Task: estimate the r²SCAN result for LaPdGa₂Si (I4mm).
Answer: resistivity from phonons at 300 K (in the basal plane) 24.47 μΩ cm, resistivity from phonons at 300 K (along c) 24.64 μΩ cm, electron-phonon coupling constant λ 0.387 and electrons' mean free path at 300 K 9.075 nm

Q: What does r²SCAN give for TaRhNi₂ (P4/mmm)?
A: The resistivity from phonons at 300 K (in the basal plane) is 10.57 μΩ cm, the resistivity from phonons at 300 K (along c) is 11.22 μΩ cm, the electron-phonon coupling constant λ is 0.077 and the electrons' mean free path at 300 K is 46.35 nm.

Task: estimate the GGA-PBEsol result for Y₃RuNi₂ (P4/mmm) (constrained to the Y₃RuAu₂ lattice).
Answer: resistivity from phonons at 300 K (in the basal plane) 23.27 μΩ cm, resistivity from phonons at 300 K (along c) 11.76 μΩ cm, electron-phonon coupling constant λ 0.254 and electrons' mean free path at 300 K 8.836 nm

Q: What does GGA-PBEsol give for LaMgPtGe₂ (I-4m2) (constrained to the SrMgPtGe₂ lattice)?
A: The resistivity from phonons at 300 K (in the basal plane) is 20.15 μΩ cm, the resistivity from phonons at 300 K (along c) is 27.12 μΩ cm, the electron-phonon coupling constant λ is 0.270 and the electrons' mean free path at 300 K is 11.19 nm.

Task: estimate the r²SCAN result for Ba₂CuZnGe₂ (P-6m2) (constrained to the Ba₂CuZnSn₂ lattice).
Answer: resistivity from phonons at 300 K (in the basal plane) 60.23 μΩ cm, electron-phonon coupling constant λ 0.493 and electrons' mean free path at 300 K 4.437 nm

Task: estimate the GGA-PBEsol result for CaScB₄ (P6/mmm).
Answer: resistivity from phonons at 300 K (in the basal plane) 12.38 μΩ cm, resistivity from phonons at 300 K (along c) 101.5 μΩ cm, electron-phonon coupling constant λ 0.278 and electrons' mean free path at 300 K 11.05 nm

Task: estimate the r²SCAN result for Zr₃Au₂Ga (P4/mmm).
Answer: resistivity from phonons at 300 K (in the basal plane) 21.00 μΩ cm, resistivity from phonons at 300 K (along c) 57.28 μΩ cm, electron-phonon coupling constant λ 0.602 and electrons' mean free path at 300 K 4.894 nm

Q: What does r²SCAN give for HfZrAsP (P6₃mc)?
A: The resistivity from phonons at 300 K (in the basal plane) is 22.64 μΩ cm, the resistivity from phonons at 300 K (along c) is 36.28 μΩ cm, the electron-phonon coupling constant λ is 0.177 and the electrons' mean free path at 300 K is 12.39 nm.

Task: estimate the r²SCAN result for LaPdP (P-6m2) (remark: doubtful).
Answer: resistivity from phonons at 300 K (in the basal plane) 64.39 μΩ cm, resistivity from phonons at 300 K (along c) 101.1 μΩ cm, electron-phonon coupling constant λ 0.263 and electrons' mean free path at 300 K 8.249 nm

Q: What does r²SCAN give for Ba₄SbP (P4/mmm) (constrained to the Ba₄AsP lattice)?
A: The resistivity from phonons at 300 K (in the basal plane) is 73.56 μΩ cm, the resistivity from phonons at 300 K (along c) is 65.64 μΩ cm, the electron-phonon coupling constant λ is 0.278 and the electrons' mean free path at 300 K is 6.079 nm.

Q: What does GGA-PBEsol give for Si₃C (P6₃mc) (constrained to the Ge₃C lattice) (remark: doubtful)?
A: The resistivity from phonons at 300 K (in the basal plane) is 53.26 μΩ cm, the resistivity from phonons at 300 K (along c) is 128.3 μΩ cm, the electron-phonon coupling constant λ is 0.321 and the electrons' mean free path at 300 K is 7.881 nm.

Task: estimate the r²SCAN result for HfW₂C₂ (R-3m).
Answer: resistivity from phonons at 300 K (in the basal plane) 20.64 μΩ cm, resistivity from phonons at 300 K (along c) 19.98 μΩ cm, electron-phonon coupling constant λ 0.746 and electrons' mean free path at 300 K 4.453 nm

Task: estimate the r²SCAN result for MgHf₂C (P6₃/mmc).
Answer: resistivity from phonons at 300 K (in the basal plane) 14.83 μΩ cm, resistivity from phonons at 300 K (along c) 60.10 μΩ cm, electron-phonon coupling constant λ 0.270 and electrons' mean free path at 300 K 8.412 nm

Task: estimate the r²SCAN result for LaLuSbTe (R3m).
Answer: resistivity from phonons at 300 K (in the basal plane) 22.97 μΩ cm, resistivity from phonons at 300 K (along c) 21.39 μΩ cm, electron-phonon coupling constant λ 0.261 and electrons' mean free path at 300 K 9.428 nm

Q: What does GGA-PBEsol give for TiGe (P6₃/mmc)?
A: The resistivity from phonons at 300 K (in the basal plane) is 21.81 μΩ cm, the resistivity from phonons at 300 K (along c) is 15.47 μΩ cm, the electron-phonon coupling constant λ is 0.087 and the electrons' mean free path at 300 K is 21.17 nm.
In experiments on TiGe (Pnma), the resistivity is 152.2 μΩ cm (298 K).

Task: estimate the r²SCAN result for hcp silver.
Answer: resistivity from phonons at 300 K (in the basal plane) 1.995 μΩ cm, resistivity from phonons at 300 K (along c) 1.916 μΩ cm, electron-phonon coupling constant λ 0.151 and electrons' mean free path at 300 K 44.75 nm
When Ag (Fm-3m) is measured, the electron–phonon coupling constant is 0.13 (recommended thermodynamic lambda). When Ag (cubic, Fm-3m) is measured, the resistivity is 1.59 μΩ cm (293 K). When Ag (fcc, Fm-3m) is measured, the resistivity is 1.61 μΩ cm (298 K).